Simulation summary

Task: estimate the HSE06 result for substitutional Se on the S site (site 1 of 4) in CsCr<sub>5</sub>S<sub>8</sub> (space group No. 12) (on 1 of 16 sublattice sites) (remark: not the ground state).
Answer: calculated widest gap near the Fermi level 1.548 eV, calculated gap between filled and empty levels 1.548 eV, net spin moment of the cell 30 μB and largest spin moment on one atom 3.113 μB